We ran r2SCAN+rVV10 on Ni2CrSe3 (space group P21/m) and found that its minimum nickel–selenium bond distance d_min is 2.31 Å and its minimum chromium–selenium bond distance d_min is 2.42 Å.

When monoclinic Hf2Ti4Ge3N3 (space group C2/c, monoclinic) is calculated with r2SCAN meta-GGA, the minimum titanium–nitrogen bond distance d_min is 2.12 Å, the minimum hafnium–nitrogen bond distance d_min is 2.21 Å and the minimum titanium–germanium bond distance d_min is 2.70 Å.

We ran r2SCAN meta-GGA on orthorhombic Y3As2S (space group Immm, orthorhombic) and found that its C11 is 162 GPa, its C12 is 27.0 GPa, its C13 is 69.5 GPa, its C22 is 210 GPa, its C23 is 26.8 GPa and its C33 is 159 GPa.

We ran r2SCAN meta-GGA on hexagonal MgAgIn (space group P-6m2, hexagonal) and found that its unscreened Drude plasma frequency ħω_p is 7.05 eV, its minimum principal-axis bare plasma energy ħω_p,min is 6.52 eV, its first (lowest) plasmon energy is 10.04 eV, its Q_LSP (−ε′/ε″) at 633 nm is 0.65, its absorptance averaged over the solar spectrum in the opaque limit is 23 % and its daylight transmittance of a 10 nm film is 13 %.

When kesterite Ag2ZnSnTe4 is calculated with r2SCAN+rVV10 shifted to the HSE06 gap, the refractive index at 589 nm (E ⊥ c) is 3.04 and the refractive index n_c at 589 nm is 2.83.

We ran r2SCAN meta-GGA on orthorhombic La4Mg5Sn6 (space group Cmc21, orthorhombic) and found that its atomic volume is 28.9 Å^3/atom.

We ran r2SCAN+rVV10 shifted to the HSE06 gap on monoclinic Ca2PdCl8 (space group C2/m, monoclinic) and found that its n_∞ is 2.12, its high-frequency dielectric constant ε_∞ is 4.48, its real part of the complex refractive index at 589 nm is 2.54, its Δn (long-wavelength limit) is 0.194, its birefringence at a wavelength of 589 nm is 0.631 and its threshold energy for direct absorption of 1 per micrometer is 2.22 eV.

When hexagonal Na3Ba3AsP2 (space group P-62m, hexagonal) is calculated with r2SCAN+rVV10 shifted to the HSE06 gap, the calculated absorption onset relative to the band gap is 0.14 eV, the threshold energy for direct absorption of 10 per micrometer is 2.38 eV, the absorption coefficient at 589 nm from direct transitions is 5.3 per μm and the limiting efficiency of a 0.5-micrometre-thick solar cell based on the direct absorption spectrum is 26.6 %.